First-principles data

A neutral nitrogen vacancy (next to 2 Ta and 4 Ti) in N5Nb2Ta2Ti [I4/mmm] (calculated in a cell of 50 atoms) was studied in r²SCAN, where its DOS near EF (about ±0.4 eV) equals 0.407 states/eV per atom.